indium monoarsenide, substitutional W on the In site (W_In), +1 charge state with 2 unpaired e⁻ | r²SCAN | W–As distance to the 4 nearest As neighbors 2.47 Å